Relaxed structures from a DFT study of Cr on Ge's site at the 30° Shockley partial in Ge (Fd-3m)

They can include metastable forms and reference structures, such as a clean host or a free molecule. Learned potentials proposed many of the starting structures, and made any amorphous part.

The defect in the dipole's cell (CrGe575, charge -1, net moment 3 μB), relaxed in r2SCAN:
576
Lattice="21.4749 -19.7064 0.976 20.3655 19.7064 -0.8394 0 0 16.0607" pbc="T T T"
Ge 12.512 9.426 -0.336
Ge 28.774 10.246 -0.275
Ge 17.225 6.146 -0.16
Ge 26.5 6.955 -0.176
Ge 26.474 9.406 -0.193
Ge 14.852 10.239 -0.219
Ge 14.873 12.71 -0.2
Ge 17.281 3.687 -0.089
Ge 24.255 3.682 -0.063
Ge 24.193 6.136 -0.127
Ge 19.547 6.959 -0.13
Ge 19.525 9.418 -0.15
Ge 21.845 10.234 -0.144
Ge 21.85 12.693 -0.118
Ge 17.213 13.522 -0.13
Ge 24.167 13.513 -0.144
Ge 17.269 15.985 -0.056
Ge 24.203 15.97 -0.08
Ge 21.95 2.86 -0.042
Ge 19.612 16.809 -0.03
Ge 19.75 -0.416 0.093
Ge 15.199 0.405 0.077
Ge 22.05 0.404 0.077
Ge 19.892 -2.871 0.196
Ge 12.935 -0.43 0.155
Ge 12.97 -2.902 0.287
Ge 26.91 -2.849 0.285
Ge 29.33 -6.944 0.431
Ge 10.747 -6.304 0.459
Ge 31.66 -6.08 0.532
Ge 10.74 -3.897 0.458
Ge 31.682 -3.585 0.482
Ge 8.41 -7.028 0.585
Ge 6.14 -2.895 0.7
Ge 34.065 -2.827 0.792
Ge 6.2 -0.409 0.873
Ge 34.131 -0.337 0.939
Ge 3.944 0.428 0.97
Ge 41.267 -0.424 1.115
Ge 38.974 0.418 1.167
Ge 4.231 2.886 1.198
Ge 6.601 3.687 1.279
Ge 6.647 6.155 1.367
Ge 34.537 3.761 1.47
Ge 34.582 6.2 1.522
Ge 8.996 6.942 1.58
Ge 11.344 10.275 1.642
Ge 32.302 2.783 1.711
Ge 13.712 6.138 1.748
Ge 29.965 6.994 1.682
Ge 29.946 9.435 1.699
Ge 9.599 -0.654 1.793
Ge 11.435 2.811 1.754
Ge 13.756 3.671 1.835
Ge 27.674 6.139 1.818
Ge 16.041 6.961 1.829
Ge 16.027 9.426 1.804
Ge 25.315 10.224 1.822
Ge 25.313 12.675 1.843
Ge 18.462 2.862 1.943
Ge 25.435 2.864 1.944
Ge 27.736 3.683 1.888
Ge 20.716 6.136 1.888
Ge 23.03 6.953 1.879
Ge 23.003 9.407 1.86
Ge 18.357 10.239 1.853
Ge 18.37 12.702 1.879
Ge 20.698 13.519 1.898
Ge 25.564 0.407 2.042
Ge 20.775 3.68 1.951
Ge 20.747 15.978 1.969
Ge 23.072 16.806 1.951
Ge 16.289 -0.42 2.137
Ge 23.262 -0.416 2.072
Ge 11.748 0.383 2.135
Ge 18.589 0.407 2.098
Ge 18.758 -16.813 2.18
Ge 21.083 -15.987 2.163
Ge 21.136 -13.526 2.242
Ge 21.074 -3.689 2.213
Ge 16.422 -2.877 2.227
Ge 23.387 -2.871 2.221
Ge 30.341 -0.252 2.156
Ge 16.522 -12.69 2.295
Ge 23.464 -12.705 2.26
Ge 16.525 -10.24 2.326
Ge 23.485 -10.241 2.294
Ge 18.836 -9.419 2.288
Ge 25.815 -9.422 2.344
Ge 18.814 -6.965 2.278
Ge 25.812 -6.954 2.327
Ge 14.172 -6.168 2.345
Ge 21.127 -6.145 2.269
Ge 14.13 -3.713 2.291
Ge 28.125 -3.642 2.33
Ge 28.143 -6.119 2.41
Ge 9.581 -3.011 2.432
Ge 30.45 -2.742 2.417
Ge 30.491 -10.278 2.512
Ge 11.896 -9.466 2.454
Ge 11.882 -7.026 2.478
Ge 32.832 -6.945 2.575
Ge 7.255 -6.22 2.611
Cr 32.638 0.499 2.648
Ge 7.276 -3.781 2.652
Ge 35.176 -6.145 2.764
Ge 35.209 -3.672 2.828
Ge 7.576 0.375 2.797
Ge 37.57 -2.883 2.925
Ge 2.827 -0.427 2.97
Ge 0.543 0.417 3.025
Ge 37.726 -0.409 3.123
Ge 35.423 0.447 3.156
Ge 7.801 2.823 3.268
Ge 35.675 2.908 3.432
Ge 10.176 6.082 3.625
Ge 33.42 6.994 3.554
Ge 10.173 3.584 3.686
Ge 31.144 3.796 3.672
Ge 31.098 6.222 3.683
Ge 12.511 6.941 3.727
Ge 12.513 9.427 3.679
Ge 28.791 10.231 3.734
Ge 26.511 6.96 3.83
Ge 26.48 9.412 3.818
Ge 14.848 10.251 3.795
Ge 14.862 12.726 3.812
Ge 14.952 2.854 3.887
Ge 28.89 2.865 3.903
Ge 17.275 3.679 3.928
Ge 24.261 3.679 3.945
Ge 17.219 6.139 3.855
Ge 24.204 6.135 3.884
Ge 19.543 6.956 3.885
Ge 19.525 9.416 3.863
Ge 21.846 10.234 3.869
Ge 21.858 12.693 3.892
Ge 17.204 13.53 3.883
Ge 24.178 13.513 3.867
Ge 24.224 15.972 3.928
Ge 28.923 0.393 4.047
Ge 21.957 2.86 3.969
Ge 17.251 15.995 3.956
Ge 19.592 16.814 3.985
Ge 19.798 -0.415 4.095
Ge 26.648 -0.411 4.104
Ge 15.076 0.401 4.124
Ge 22.098 0.405 4.076
Ge 22.216 -16.817 4.162
Ge 17.621 -15.979 4.213
Ge 24.556 -15.987 4.189
Ge 17.596 -3.697 4.234
Ge 19.899 -2.871 4.208
Ge 12.769 -0.456 4.232
Ge 17.664 -13.523 4.285
Ge 24.618 -13.525 4.271
Ge 19.979 -12.703 4.259
Ge 26.958 -12.714 4.339
Ge 19.991 -10.244 4.292
Ge 15.363 -9.429 4.345
Ge 22.311 -9.427 4.298
Ge 15.344 -6.978 4.339
Ge 22.294 -6.969 4.286
Ge 17.65 -6.152 4.287
Ge 24.615 -6.154 4.317
Ge 24.568 -3.696 4.252
Ge 12.972 -2.904 4.308
Ge 26.881 -2.859 4.293
Ge 13.065 -10.279 4.427
Ge 26.985 -10.243 4.366
Ge 29.333 -6.943 4.444
Ge 29.324 -9.428 4.49
Ge 10.7 -6.176 4.482
Ge 31.668 -6.084 4.546
Ge 10.684 -3.713 4.489
Ge 31.67 -3.59 4.48
Ge 8.407 -7.027 4.599
Ge 6.184 -2.927 4.704
Ge 34.053 -2.832 4.846
Ge 6.399 -0.46 4.818
Ge 4.097 0.407 4.931
Ge 41.176 -0.416 5.131
Ge 32.146 0.631 5.123
Ge 34.339 -0.386 5.239
Ge 38.87 0.421 5.184
Ge 4.254 2.877 5.199
Ge 6.615 3.679 5.273
Ge 6.657 6.15 5.37
Ge 34.565 3.769 5.478
Ge 34.578 6.205 5.544
Ge 9.002 6.941 5.59
Ge 32.269 2.986 5.669
Ge 29.962 6.994 5.728
Ge 29.946 9.434 5.732
Ge 11.345 10.276 5.658
Ge 11.406 2.792 5.783
Ge 13.702 6.125 5.767
Ge 27.664 6.152 5.839
Ge 16.034 6.953 5.843
Ge 16.025 9.42 5.812
Ge 25.315 10.22 5.836
Ge 13.739 3.653 5.854
Ge 27.713 3.699 5.888
Ge 20.718 6.136 5.899
Ge 23.032 6.952 5.889
Ge 23.003 9.406 5.873
Ge 18.357 10.236 5.864
Ge 18.374 12.699 5.884
Ge 25.308 12.67 5.863
Ge 20.702 13.519 5.905
Ge 18.467 2.862 5.955
Ge 25.419 2.865 5.967
Ge 20.779 3.679 5.963
Ge 20.754 15.979 5.969
Ge 23.081 16.809 5.953
Ge 16.327 -0.422 6.103
Ge 23.224 -0.418 6.124
Ge 30.168 -0.386 6.065
Ge 18.617 0.407 6.079
Ge 25.512 0.409 6.104
Ge 18.739 -16.817 6.202
Ge 21.069 -15.989 6.185
Ge 21.068 -3.692 6.23
Ge 16.427 -2.878 6.233
Ge 23.38 -2.873 6.238
Ge 21.126 -13.529 6.259
Ge 16.52 -12.689 6.309
Ge 23.454 -12.706 6.278
Ge 16.522 -10.239 6.343
Ge 23.477 -10.245 6.31
Ge 18.834 -9.421 6.306
Ge 18.81 -6.966 6.298
Ge 25.8 -6.966 6.341
Ge 21.123 -6.148 6.287
Ge 14.136 -3.716 6.312
Ge 28.092 -3.672 6.341
Ge 11.578 0.356 6.257
Ge 11.895 -9.47 6.438
Ge 25.807 -9.43 6.362
Ge 11.886 -7.033 6.44
Ge 14.177 -6.171 6.352
Ge 28.129 -6.14 6.421
Ge 30.419 -2.817 6.424
Ge 30.493 -10.278 6.526
Ge 32.834 -6.944 6.592
Ge 7.249 -6.227 6.63
Ge 9.55 -3.001 6.58
Ge 7.255 -3.79 6.699
Ge 35.177 -6.145 6.792
Ge 35.214 -3.67 6.87
Ge 2.879 -0.421 6.913
Ge 7.397 0.413 6.917
Ge 37.579 -2.879 6.955
Ge 0.586 0.417 6.974
Ge 37.738 -0.41 7.214
Ge 9.532 -0.649 7.253
Ge 35.439 0.455 7.314
Ge 7.766 2.846 7.3
Ge 35.653 2.919 7.465
Ge 10.167 6.086 7.643
Ge 33.424 7.013 7.578
Ge 10.155 3.592 7.707
Ge 31.144 3.731 7.729
Ge 31.124 6.182 7.718
Ge 12.506 6.94 7.743
Ge 12.514 9.424 7.692
Ge 28.775 10.244 7.747
Ge 26.473 9.409 7.836
Ge 14.853 10.239 7.807
Ge 14.878 12.711 7.822
Ge 14.967 2.853 7.899
Ge 28.863 2.895 7.905
Ge 17.283 3.685 7.94
Ge 17.227 6.144 7.866
Ge 24.192 6.137 7.902
Ge 19.549 6.958 7.898
Ge 26.498 6.96 7.85
Ge 19.526 9.417 7.876
Ge 21.847 10.233 7.883
Ge 21.852 12.692 7.907
Ge 17.219 13.519 7.894
Ge 24.168 13.512 7.882
Ge 24.204 15.969 7.944
Ge 29.008 0.443 8.047
Ge 21.946 2.859 7.988
Ge 24.249 3.683 7.964
Ge 17.279 15.981 7.964
Ge 19.62 16.808 7.995
Ge 19.747 -0.417 8.126
Ge 26.721 -0.411 8.109
Ge 15.202 0.404 8.107
Ge 22.045 0.403 8.11
Ge 22.23 -16.819 8.167
Ge 17.611 -15.982 8.237
Ge 24.57 -15.992 8.191
Ge 19.891 -2.872 8.226
Ge 12.937 -0.43 8.185
Ge 17.657 -13.524 8.303
Ge 24.623 -13.53 8.277
Ge 19.976 -12.704 8.276
Ge 26.964 -12.724 8.349
Ge 19.992 -10.246 8.308
Ge 22.312 -9.426 8.315
Ge 22.296 -6.967 8.302
Ge 24.618 -6.151 8.332
Ge 17.639 -6.15 8.304
Ge 17.588 -3.694 8.251
Ge 24.565 -3.691 8.268
Ge 12.97 -2.902 8.316
Ge 26.884 -2.865 8.312
Ge 26.986 -10.252 8.379
Ge 13.047 -10.247 8.446
Ge 15.358 -9.43 8.362
Ge 15.333 -6.979 8.358
Ge 29.323 -9.433 8.504
Ge 29.326 -6.949 8.46
Ge 10.748 -6.305 8.488
Ge 10.741 -3.898 8.487
Ge 31.66 -3.597 8.506
Ge 8.411 -7.03 8.611
Ge 31.662 -6.091 8.563
Ge 6.141 -2.897 8.726
Ge 34.034 -2.825 8.882
Ge 6.201 -0.41 8.892
Ge 3.945 0.428 8.984
Ge 41.301 -0.426 9.123
Ge 39.02 0.416 9.171
Ge 4.233 2.886 9.224
Ge 34.243 -0.371 9.328
Ge 6.602 3.687 9.307
Ge 6.648 6.155 9.396
Ge 34.56 3.77 9.519
Ge 34.579 6.208 9.564
Ge 8.997 6.941 9.61
Ge 29.951 7.023 9.721
Ge 29.939 9.457 9.735
Ge 11.347 10.27 9.672
Ge 9.596 -0.654 9.82
Ge 11.435 2.81 9.784
Ge 32.254 3.006 9.767
Ge 13.713 6.136 9.778
Ge 16.031 9.42 9.828
Ge 13.756 3.67 9.864
Ge 27.711 3.702 9.918
Ge 20.715 6.138 9.918
Ge 27.664 6.156 9.853
Ge 16.043 6.957 9.856
Ge 23.03 6.954 9.91
Ge 23.003 9.409 9.89
Ge 18.36 10.235 9.88
Ge 25.315 10.226 9.853
Ge 18.377 12.696 9.904
Ge 25.312 12.677 9.873
Ge 20.704 13.515 9.925
Ge 18.462 2.863 9.975
Ge 25.418 2.867 9.979
Ge 20.775 3.681 9.984
Ge 20.757 15.974 9.993
Ge 23.079 16.805 9.978
Ge 23.241 -0.417 10.118
Ge 30.081 -0.389 10.107
Ge 18.591 0.408 10.132
Ge 25.533 0.411 10.094
Ge 18.767 -16.817 10.209
Ge 21.088 -15.986 10.192
Ge 21.069 -3.691 10.246
Ge 16.29 -0.419 10.17
Ge 11.746 0.382 10.164
Ge 21.137 -13.527 10.27
Ge 16.522 -12.688 10.329
Ge 23.463 -12.708 10.289
Ge 23.48 -10.246 10.324
Ge 18.835 -9.42 10.32
Ge 18.812 -6.966 10.309
Ge 21.125 -6.147 10.301
Ge 14.13 -3.711 10.322
Ge 16.423 -2.876 10.258
Ge 23.38 -2.872 10.255
Ge 16.523 -10.238 10.358
Ge 25.81 -9.432 10.375
Ge 25.799 -6.967 10.357
Ge 14.172 -6.165 10.375
Ge 28.127 -6.144 10.44
Ge 28.084 -3.678 10.362
Ge 30.405 -2.82 10.445
Ge 32.24 0.646 10.396
Ge 30.492 -10.279 10.542
Ge 11.895 -9.46 10.486
Ge 11.881 -7.021 10.509
Ge 9.58 -3.011 10.46
Ge 32.841 -6.95 10.603
Ge 7.256 -6.222 10.64
Ge 7.275 -3.781 10.681
Ge 35.192 -6.164 10.795
Ge 7.569 0.374 10.825
Ge 35.239 -3.696 10.865
Ge 37.61 -2.895 10.956
Ge 2.85 -0.429 10.99
Ge 0.576 0.418 11.039
Ge 37.9 -0.434 11.165
Ge 35.642 0.404 11.231
Ge 7.8 2.822 11.298
Ge 35.701 2.887 11.465
Ge 33.43 7.01 11.596
Ge 10.171 3.583 11.716
Ge 31.108 3.882 11.748
Ge 10.175 6.08 11.655
Ge 31.093 6.289 11.733
Ge 12.514 9.423 11.71
Ge 12.511 6.938 11.758
Ge 14.854 10.234 11.822
Ge 28.787 10.238 11.774
Ge 14.877 12.702 11.837
Ge 14.951 2.854 11.918
Ge 28.876 2.892 11.923
Ge 17.219 6.14 11.885
Ge 24.201 6.139 11.919
Ge 19.542 6.957 11.916
Ge 26.507 6.967 11.869
Ge 19.524 9.417 11.894
Ge 26.477 9.418 11.852
Ge 21.846 10.234 11.901
Ge 21.858 12.694 11.925
Ge 17.217 13.514 11.913
Ge 24.178 13.513 11.899
Ge 21.955 2.863 12.004
Ge 17.274 3.68 11.959
Ge 24.259 3.683 11.984
Ge 17.276 15.974 11.985
Ge 24.224 15.973 11.96
Ge 19.613 16.806 12.013
Ge 19.797 -0.412 12.134
Ge 26.652 -0.409 12.144
Ge 22.095 0.408 12.123
Ge 28.922 0.422 12.098
Ge 22.227 -16.816 12.188
Ge 17.638 -15.98 12.242
Ge 24.564 -15.986 12.217
Ge 19.899 -2.869 12.242
Ge 15.074 0.402 12.155
Ge 17.671 -13.523 12.315
Ge 24.622 -13.524 12.3
Ge 19.986 -12.701 12.289
Ge 19.994 -10.243 12.323
Ge 22.314 -9.425 12.329
Ge 22.295 -6.966 12.317
Ge 24.616 -6.151 12.349
Ge 17.651 -6.149 12.318
Ge 17.596 -3.695 12.266
Ge 24.566 -3.692 12.286
Ge 12.971 -2.903 12.338
Ge 26.881 -2.86 12.333
Ge 12.766 -0.455 12.263
Ge 26.961 -12.713 12.369
Ge 26.987 -10.243 12.397
Ge 15.366 -9.421 12.377
Ge 15.345 -6.972 12.371
Ge 13.068 -10.266 12.461
Ge 29.326 -9.428 12.52
Ge 29.336 -6.944 12.475
Ge 10.698 -6.172 12.513
Ge 10.682 -3.709 12.52
Ge 31.688 -3.594 12.514
Ge 8.405 -7.021 12.635
Ge 31.675 -6.088 12.571
Ge 6.184 -2.928 12.736
Ge 34.088 -2.856 12.872
Ge 6.397 -0.46 12.853
Ge 4.094 0.406 12.968
Ge 32.334 0.634 12.972
Ge 34.49 -0.421 13.214
Ge 41.263 -0.428 13.162
Ge 38.994 0.418 13.214
Ge 4.255 2.876 13.231
Ge 6.616 3.679 13.304
Ge 6.657 6.15 13.402
Ge 34.595 3.769 13.504
Ge 34.594 6.207 13.574
Ge 9.002 6.941 13.621
Ge 32.3 2.987 13.655
Ge 11.345 10.275 13.688
Ge 11.404 2.792 13.814
Ge 13.701 6.125 13.799
Ge 29.962 7.003 13.787
Ge 16.026 9.418 13.847
Ge 29.945 9.443 13.775
Ge 13.738 3.653 13.885
Ge 27.72 3.7 13.932
Ge 20.716 6.138 13.932
Ge 27.666 6.153 13.872
Ge 16.034 6.952 13.876
Ge 23.029 6.954 13.923
Ge 23.001 9.408 13.906
Ge 18.357 10.234 13.898
Ge 25.313 10.222 13.871
Ge 18.375 12.697 13.923
Ge 25.307 12.672 13.897
Ge 20.703 13.517 13.94
Ge 30.296 -0.349 14.028
Ge 18.466 2.864 13.987
Ge 25.427 2.866 14.001
Ge 20.777 3.682 13.997
Ge 20.757 15.977 14.007
Ge 23.083 16.808 13.989
Ge 16.323 -0.421 14.134
Ge 18.612 0.409 14.113
Ge 18.765 -16.815 14.229
Ge 21.086 -15.982 14.212
Ge 23.248 -0.413 14.163
Ge 25.548 0.412 14.159
Ge 21.136 -13.523 14.289
Ge 16.532 -12.683 14.338
Ge 23.462 -12.7 14.308
Ge 23.484 -10.238 14.34
Ge 18.839 -9.416 14.337
Ge 18.814 -6.962 14.329
Ge 21.127 -6.144 14.319
Ge 14.135 -3.714 14.343
Ge 21.073 -3.687 14.263
Ge 16.426 -2.877 14.264
Ge 23.385 -2.869 14.274
Ge 11.575 0.356 14.288
Ge 16.528 -10.233 14.372
Ge 25.815 -9.421 14.392
Ge 25.811 -6.955 14.371
Ge 14.177 -6.168 14.383
Ge 28.117 -3.653 14.373
Ge 11.895 -9.463 14.471
Ge 11.884 -7.027 14.471
Ge 28.143 -6.126 14.451
Ge 30.453 -2.795 14.45
Ge 30.494 -10.278 14.557
Ge 32.835 -6.943 14.625
Ge 9.548 -3 14.612
Ge 7.247 -6.224 14.666
Ge 7.253 -3.787 14.733
Ge 35.19 -6.176 14.811
Ge 35.239 -3.716 14.883
Ge 37.598 -2.898 14.973
Ge 2.886 -0.422 14.963
Ge 0.595 0.415 15.034
Ge 7.392 0.412 14.953
Ge 37.843 -0.434 15.195
Ge 9.529 -0.648 15.288
Ge 35.586 0.439 15.251
Ge 7.764 2.846 15.333
Ge 35.679 2.908 15.492
Ge 33.432 7.014 15.603
Ge 10.154 3.591 15.738
Ge 10.166 6.086 15.675
Ge 31.15 6.138 15.744
Ge 31.2 3.668 15.778
Ge 12.505 6.941 15.774
Ge 14.966 2.854 15.93
Ge 28.899 2.882 15.929
Ge 26.829 -0.394 16.139
Ge 29.166 0.444 16.11
Ge 22.232 -16.818 16.201
Ge 24.571 -15.99 16.224
Ge 17.625 -15.977 16.257
Ge 17.667 -13.52 16.331
Ge 24.625 -13.528 16.309
Ge 19.984 -12.699 16.306
Ge 19.998 -10.24 16.339
Ge 22.318 -9.419 16.345
Ge 22.306 -6.96 16.332
Ge 17.64 -6.148 16.335
Ge 17.588 -3.693 16.282
Ge 24.585 -3.679 16.298
Ge 26.965 -12.722 16.38
Ge 26.988 -10.249 16.41
Ge 15.361 -9.429 16.392
Ge 15.334 -6.978 16.388
Ge 24.629 -6.14 16.363
Ge 13.05 -10.247 16.472
Ge 29.324 -9.429 16.535
